When B2 NiAl (Pm-3m) (pair: Al Ni) is calculated with PET-OMATPES, in a cluster expansion on structures that the potential relaxed and DFT didn't, the antisite fraction at 1000 K from an MLIP-based cluster expansion is 0.0 % and the E_ord (MLIP-CE) is 299 meV/atom.